{"compound": "trigonal Hf5NbAl2C4", "space_group": "P3m1", "method": "DFT-PBEsol", "density of states N(E) averaged over approximately EF ± 0.4 eV [states/eV per atom]": 0.281}
{"compound": "Hf4NiP", "space_group": "P4/mcc", "method": "hybrid DFT (HSE06)", "density of states N(E) averaged over approximately EF ± 0.4 eV [states/eV per atom]": 0.580}
{"compound": "trigonal CuPbF6", "space_group": "P3", "method": "N12", "density of states N(E) averaged over approximately EF ± 0.4 eV [states/eV per atom]": 0.349, "spin polarization near the Fermi level [%]": -20.15, "largest single-site spin moment (m_max) [Bohr magnetons]": 0.708}
{"compound": "monoclinic Fe2Pt3Pd7", "space_group": "C2/m", "method": "r²SCAN+rVV10", "density of states N(E) averaged over approximately EF ± 0.4 eV [states/eV per atom]": 0.817, "spin polarization near the Fermi level [%]": -29.39, "largest single-site spin moment (m_max) [Bohr magnetons]": 3.564}
{"compound": "monoclinic Co3Au3Sn2", "space_group": "Pm", "method": "hybrid DFT (HSE06)", "density of states N(E) averaged over approximately EF ± 0.4 eV [states/eV per atom]": 0.279, "largest single-site spin moment (m_max) [Bohr magnetons]": 1.894}
{"compound": "monoclinic CuSn2Sb3", "space_group": "Cm", "system": "biaxially strained by +1% in the (001) plane", "method": "DFT (r2SCAN)", "density of states N(E) averaged over approximately EF ± 0.4 eV [states/eV per atom]": 0.199, "strain-induced change in total energy [meV per atom]": 1.833, "average in-plane stress (tensile positive) [GPa]": 0.968}
{"compound": "monoclinic Cr3WTi2C6", "space_group": "C2/m", "method": "DFT-PBEsol", "density of states N(E) averaged over approximately EF ± 0.4 eV [states/eV per atom]": 0.640, "spin polarization near the Fermi level [%]": 27.96, "largest single-site spin moment (m_max) [Bohr magnetons]": 0.966}
{"compound": "orthorhombic Li5Ir6Al", "space_group": "Immm", "system": "same cell size and shape as Mg5Ir6Al", "method": "r²SCAN+SOC", "density of states N(E) averaged over approximately EF ± 0.4 eV [states/eV per atom]": 0.990}
{"compound": "monoclinic Y6CP2S3", "space_group": "C2/m", "system": "shear strain of +1.5% between the [100] and [010] directions", "method": "DFT-PBEsol", "density of states N(E) averaged over approximately EF ± 0.4 eV [states/eV per atom]": 0.248, "strain-induced change in total energy [meV per atom]": 0.764, "tangential stress [GPa]": 0.801}
{"compound": "Cd4Pd6SnPb", "space_group": "C2/m", "method": "rev-vdW-DF2", "density of states N(E) averaged over approximately EF ± 0.4 eV [states/eV per atom]": 0.397}
{"compound": "NbCo3NiAg", "space_group": "Cc", "method": "DFT-PBEsol", "density of states N(E) averaged over approximately EF ± 0.4 eV [states/eV per atom]": 1.157, "spin polarization near the Fermi level [%]": -38.39, "largest single-site spin moment (m_max) [Bohr magnetons]": 0.821, "relative energy vs. R3m ordering [meV per atom]": 2.910}
{"compound": "triclinic ordered VS1.5Te0.25Se0.25", "space_group": "P1", "method": "TM", "density of states N(E) averaged over approximately EF ± 0.4 eV [states/eV per atom]": 0.437, "spin polarization near the Fermi level [%]": -33.38, "largest single-site spin moment (m_max) [Bohr magnetons]": 0.861}